Calculated properties

According to SevenNet-0+D3(BJ) (machine-learned potential), a nanosheet of ThNI (P4/nmm) (2 monolayers) has an energy of cleavage of 0.33 J/m².